Mn₃Ti₂Te₄ (Cm)
functional: r2SCAN meta-GGA
remark: doubtful: it includes the strain energy of another functional's geometry
formation energy referenced to the I4/m phases of Ti₅Te₄ and Mn₅Te₄: -161.2 meV atom⁻¹